Pt2Al3 (P-3m1), Hg at the Al position (6-fold site), sublattice concentration 1/18 / HSE06 / mean density of states in a window of roughly ±0.4 eV centred on EF 0.174 states/eV per atom
HfTa4Nb2C7 (C2/m), neutral Ta vacancy (site 2 of 2), 28-atom cell / r²SCAN-L / mean density of states in a window of roughly ±0.4 eV centred on EF 0.264 states/eV per atom
Ir3Zn7 (P-1) / PBEsol / mean density of states in a window of roughly ±0.4 eV centred on EF 0.312 states/eV per atom
Mo2Re2S5Te3 (Pm), O at the S position (site 4 of 5), sublattice concentration 1/10 / r²SCAN / mean density of states in a window of roughly ±0.4 eV centred on EF 0.419 states/eV per atom
Pt3Ag5 (P4/mmm) / r²SCAN+D3(BJ)-ATM (remark: doubtful) / mean density of states in a window of roughly ±0.4 eV centred on EF 0.694 states/eV per atom
BaCu3S3 (R-3), neutral Ba interstitial, 28-atom cell / HSE06 / mean density of states in a window of roughly ±0.4 eV centred on EF 0.290 states/eV per atom
La4AsPSe2 (C2) / AM05 / mean density of states in a window of roughly ±0.4 eV centred on EF 0.415 states/eV per atom
Nb (Im-3m), Ru substituting for Nb, 1 in 32 / r²SCAN / mean density of states in a window of roughly ±0.4 eV centred on EF 1.288 states/eV per atom